## vacant O site near the interface of SiO₂ on Si₃N₄, 0.2 Å into the amorphous Si3N4 from interface 1, at a site bonded to 2 Si
r²SCAN results
remark: one site in one model; shallow levels aren't counted; the carrier is trapped on other atoms nearby
stable charge with the Fermi level at the VBM of amorphous Si3N4: 0.00 e
stable charge with the Fermi level at the CBM of amorphous Si3N4: -1 e